[hybrid DFT (HSE06)] IrNi5 (space group Cm): density of states within about 0.2 eV of the Fermi energy = 0.366 states/eV per atom, near-E_F spin polarization = -11.45 %, largest on-site spin moment = 1.099 Bohr magnetons
[CAM-B3LYP] Ca2LaTaO6 (space group R-3), zirconium-for-tantalum substitution, site fraction 1/7: calculated maximum bandgap in the neighbourhood of the Fermi energy = 5.450 eV, calculated energy gap between occupied and unoccupied states = 2.842 eV, net spin magnetic moment per cell = 1 Bohr magnetons, largest on-site spin moment = 0.171 Bohr magnetons
[DFT (r2SCAN)] Mg3Y3Au2Al (space group P-62m), neutral Mg vacancy, 27-atom cell: density of states within about 0.4 eV of the Fermi energy = 0.596 states/eV per atom
[HSE12s] Ti5AlPb2 (space group I4/mcm), (101) surface, 11.6 Å film: work function = 3.85 eV